HSE06+BSE run on C2H12Al2N2 in No. 14 finished: lowest direct exciton binding energy = 1.049 eV, energy of the first bright exciton = 4.771 eV, refractive index at 589 nm including excitonic effects = 1.780
G0W0+BSE run on Ca3Ga2O6 in I4/mmm, +2% uniaxial strain along [100] finished: lowest direct exciton binding energy = 0.597 eV, energy of the first bright exciton = 3.315 eV, threshold energy for strong absorption (10 per micrometer) = 3.275 eV, reflectance at 589 nm = 11.18 %, refractive index at a wavelength of 589 nm = 2.005
HSE06+BSE run on MgCN2 in No. 166 finished: lowest direct exciton binding energy = 1.395 eV, refractive index at 589 nm including excitonic effects = 1.938
HSE06+BSE run on YInC3N6 in No. 8 finished: lowest direct exciton binding energy = 0.669 eV
HSE06+BSE run on Ba2HfZrF12 in No. 21, +1% (100) biaxial strain finished: lowest direct exciton binding energy = 2.466 eV, energy of the first bright exciton = 7.288 eV, refractive index at 589 nm including excitonic effects = 1.619
HSE06+BSE run on CsK2AsO4 in No. 121, +0.5% [110] uniaxial strain finished: lowest direct exciton binding energy = 1.197 eV, refractive index at 589 nm including excitonic effects = 1.725
HSE06+BSE run on Mg2PN3 in No. 36, +0.75% [001] uniaxial strain finished: lowest direct exciton binding energy = 0.582 eV, reflectance at 589 nm = 12.70 %, refractive index at a wavelength of 589 nm = 2.107
G0W0+BSE run on AsOF in No. 4 finished: lowest direct exciton binding energy = 1.074 eV, energy of the first bright exciton = 5.858 eV, refractive index at 589 nm including excitonic effects = 1.834
HSE06+BSE run on As2SO2 in No. 5, +1.5% (001) biaxial strain finished: lowest direct exciton binding energy = 0.775 eV, energy of the first bright exciton = 3.262 eV, refractive index at 589 nm including excitonic effects = 2.399
HSE06+BSE run on H2CdF4 in No. 12 finished: lowest direct exciton binding energy = 1.210 eV, refractive index at 589 nm including excitonic effects = 1.532
HSE06+BSE run on beta-Lu2Si2O7, shear strain of +3.38% between the [001] and [010] directions (remark: doubtful) finished: lowest direct exciton binding energy = 0.998 eV, energy of the first bright exciton = 5.495 eV, refractive index at 589 nm including excitonic effects = 1.845; vs measured: Lu2Si2O7 (C2/m): refractive index = 1.74 (Ce-doped)
HSE06+BSE run on MgSrO4 in C2/m, at 12 GPa finished: lowest direct exciton binding energy = 2.187 eV